Calculated properties

Formula, Space group, Case, Functional, Remark, Result
GeZr2O6, Immm, -, HSE06@PBE, -, calculated minimum direct band gap 2.631 eV
CdPSe3, -, "2D sheet, biaxial in-plane strain ε = +1%", PBEsol, -, average nearest-neighbor distance 2.325 Å; distance between the outermost atomic planes 3.508 Å; min. Cd–1NN distance 2.804 Å; first-shell Cd bond distance (max.) 2.847 Å
ScGa2AlO6, R3, -2.25% biaxial strain in the (0001) plane, PBEsol, -, static k value 14.2
In2GaAlSb4, P3m1, +1.2% equibiaxial strain in (0001), PBEsol, -, E_strain 2.671 meV per atom; mean in-plane stress (negative in compression) 1.125 GPa
NaLi2CuMoSe4, P-42m, -, rVV10, not the ground state, total magnetic moment per atom 0.22 μB/atom
Ti2NbVSi4, Pmm2, -, revPBE, doubtful: it includes the strain energy of another functional's geometry, heat of formation -0.39 eV atom⁻¹
NbReS4, -, 2D sheet, PBEsol, -, electron affinity (EA) 4.59 eV
CsTlTiF6, P3m1, "ε = -3% along [11-20], all other strain components zero", PBE, doubtful, hole effective mass (harmonic mean over directions) 2.658 m_0
CrZnTe2, R-3m, -, PBE, not the ground state, heat of formation -0.13 eV atom⁻¹
TlAgNiF4, I4mm, -, PBEsol, doubtful, conduction-band effective mass 1.50 m_0
TaZrC2, R-3m, at the lattice parameters of HfZrC2, rev-vdW-DF2, -, calculated band gap 0.00 eV
SrFeNO2, P4/mmm, P = 7.5 GPa, PBE+U, -, total magnetic moment per atom 0.60 μB/atom